Simulation summary

When ordered Cd0.5Mg0.5S in P-6m2 is calculated with DFT (LDA) (remark: doubtful: it includes the strain energy of another functional's geometry), the heat of formation is -0.82 eV atom⁻¹. When MnBr2 in C2/m is calculated with rev-vdW-DF2, the heat of formation is -0.97 eV atom⁻¹. In the lab, MnBr2 (hexagonal, P-3m1) shows a formation enthalpy of -384.9 kJ/mol (298 K).